DFT results

scandium niobium oxide Sc11Nb3O24 (P1) / DFT (r2SCAN) / modulus of rigidity (G) 77.5 GPa / Young's modulus 204 GPa / Poisson's ratio 0.31 / ρ 4.47 g cm⁻³ / bulk modulus under hydrostatic loading 182 GPa / universal anisotropy 0.87
Sr3In4Sn2 intermetallic (C2/m) / DFT (r2SCAN) / modulus of rigidity (G) 21.7 GPa / Young's modulus 54.1 GPa / Poisson's ratio 0.25 / ρ 5.69 g cm⁻³ / bulk modulus under hydrostatic loading 32.4 GPa / universal anisotropy 1.5
yttrium gold telluride Y4AuTe3 (Cmmm) / r2SCAN+rVV10 / modulus of rigidity (G) 30.6 GPa / Young's modulus 79.0 GPa / Poisson's ratio 0.29 / ρ 6.82 g cm⁻³ / bulk modulus under hydrostatic loading 63.2 GPa / universal anisotropy 1.9
NbBr4 (niobium tetrabromide) (C2/m) / r2SCAN+rVV10 / modulus of rigidity (G) 10.3 GPa / Young's modulus 26.2 GPa / Poisson's ratio 0.27 / ρ 4.77 g cm⁻³ / bulk modulus under hydrostatic loading 16.6 GPa / universal anisotropy 2.6 [measured: NbBr4 (phase not stated): density = 4.72 g/cm³]
zirconium palladium phosphide Zr5Pd9P7 (Amm2) / DFT (r2SCAN) / modulus of rigidity (G) 54.1 GPa / Young's modulus 146 GPa / Poisson's ratio 0.35 / ρ 8.19 g cm⁻³ / bulk modulus under hydrostatic loading 157 GPa / universal anisotropy 0.29
La4Ge3S12 (R3c) / DFT (r2SCAN) / modulus of rigidity (G) 20.6 GPa / Young's modulus 54.6 GPa / Poisson's ratio 0.33 / ρ 4.26 g cm⁻³ / bulk modulus under hydrostatic loading 52.3 GPa / universal anisotropy 0.32 [measured: density = 4.372 g/cm³ (rhombohedral, single crystal, 200 K, X-ray density)]
PdAg4Au5 intermetallic (P4/mmm) / DFT (r2SCAN) / modulus of rigidity (G) 26.9 GPa / Young's modulus 75.8 GPa / Poisson's ratio 0.41 / ρ 14.8 g cm⁻³ / bulk modulus under hydrostatic loading 134 GPa / universal anisotropy 1.4
copper zinc oxide Cu2ZnO4 (I4_1/a) / DFT (r2SCAN) / modulus of rigidity (G) 48.3 GPa / Young's modulus 132 GPa / Poisson's ratio 0.37 / ρ 5.97 g cm⁻³ / bulk modulus under hydrostatic loading 155 GPa / universal anisotropy 1.0
BaBeSiO4 (Cm) / DFT (r2SCAN) / modulus of rigidity (G) 33.8 GPa / Young's modulus 90.8 GPa / Poisson's ratio 0.34 / ρ 4.14 g cm⁻³ / bulk modulus under hydrostatic loading 92.3 GPa / universal anisotropy 9.8
Na4Ni7P6O24 (Cm) / r2SCAN+U / modulus of rigidity (G) 43.9 GPa / Young's modulus 113 GPa / Poisson's ratio 0.29 / ρ 3.85 g cm⁻³ / bulk modulus under hydrostatic loading 85.2 GPa / universal anisotropy 1.0
Cr2RuRh intermetallic (Pmmn) / DFT (r2SCAN) / modulus of rigidity (G) 96.8 GPa / Young's modulus 250 GPa / Poisson's ratio 0.29 / ρ 9.58 g cm⁻³ / bulk modulus under hydrostatic loading 198 GPa / universal anisotropy 0.35
VMnRu2 intermetallic (P4/mmm) / DFT (r2SCAN) / modulus of rigidity (G) 101 GPa / Young's modulus 264 GPa / Poisson's ratio 0.30 / ρ 9.43 g cm⁻³ / bulk modulus under hydrostatic loading 220 GPa / universal anisotropy 0.17
Ca4P2O (I4/mmm) / DFT (r2SCAN) / modulus of rigidity (G) 48.6 GPa / Young's modulus 117 GPa / Poisson's ratio 0.21 / ρ 2.61 g cm⁻³ / bulk modulus under hydrostatic loading 66.8 GPa / universal anisotropy 0.11
manganese vanadium silicide Mn2VSi (Fm-3m) / DFT (r2SCAN) / modulus of rigidity (G) 144 GPa / Young's modulus 363 GPa / Poisson's ratio 0.26 / ρ 7.03 g cm⁻³ / bulk modulus under hydrostatic loading 255 GPa / universal anisotropy 0.18
lanthanum magnesium palladium silicide LaMgPd2Si2 (P-3m1) / DFT (r2SCAN) / modulus of rigidity (G) 49.3 GPa / Young's modulus 128 GPa / Poisson's ratio 0.30 / ρ 6.37 g cm⁻³ / bulk modulus under hydrostatic loading 107 GPa / universal anisotropy 0.74
CsV3O12Se2 (P6_3) / DFT (r2SCAN) / modulus of rigidity (G) 23.4 GPa / Young's modulus 58.7 GPa / Poisson's ratio 0.26 / ρ 4.09 g cm⁻³ / bulk modulus under hydrostatic loading 34.0 GPa / universal anisotropy 0.74
MnGe2O6 (C2/c) / r2SCAN+U / modulus of rigidity (G) 62.8 GPa / Young's modulus 159 GPa / Poisson's ratio 0.27 / ρ 4.58 g cm⁻³ / bulk modulus under hydrostatic loading 113 GPa / universal anisotropy 0.29
C30H24MnN4O8 (P-1) / r2SCAN+rVV10 / modulus of rigidity (G) 7.8 GPa / Young's modulus 20.5 GPa / Poisson's ratio 0.31 / ρ 1.61 g cm⁻³ / bulk modulus under hydrostatic loading 13.4 GPa / universal anisotropy 10
strontium calcium nitride Sr2CaN (Immm) / r2SCAN+rVV10 / modulus of rigidity (G) 16.7 GPa / Young's modulus 41.0 GPa / Poisson's ratio 0.23 / ρ 2.95 g cm⁻³ / bulk modulus under hydrostatic loading 23.3 GPa / universal anisotropy 2.7
BeCu2GeSe4 (I-42m) / DFT (r2SCAN) / modulus of rigidity (G) 34.9 GPa / Young's modulus 90.1 GPa / Poisson's ratio 0.29 / ρ 5.36 g cm⁻³ / bulk modulus under hydrostatic loading 71.5 GPa / universal anisotropy 0.66
Ir2VTe6 (C2/m) / DFT (r2SCAN) / modulus of rigidity (G) 43.1 GPa / Young's modulus 108 GPa / Poisson's ratio 0.25 / ρ 8.85 g cm⁻³ / bulk modulus under hydrostatic loading 69.6 GPa / universal anisotropy 0.43
platinum gallium arsenide Pt8Ga2As (P4/mmm) / DFT (r2SCAN) / modulus of rigidity (G) 75.1 GPa / Young's modulus 203 GPa / Poisson's ratio 0.35 / ρ 17.3 g cm⁻³ / bulk modulus under hydrostatic loading 224 GPa / universal anisotropy 0.31
titanium cobalt carbide Ti3CoC (Cmcm) / DFT (r2SCAN) / modulus of rigidity (G) 90.6 GPa / Young's modulus 231 GPa / Poisson's ratio 0.27 / ρ 5.45 g cm⁻³ / bulk modulus under hydrostatic loading 170 GPa / universal anisotropy 0.15
MoC4O4F6 (P-1) / r2SCAN+U+rVV10 / modulus of rigidity (G) 6.8 GPa / Young's modulus 17.6 GPa / Poisson's ratio 0.30 / ρ 2.82 g cm⁻³ / bulk modulus under hydrostatic loading 13.7 GPa / universal anisotropy 3.3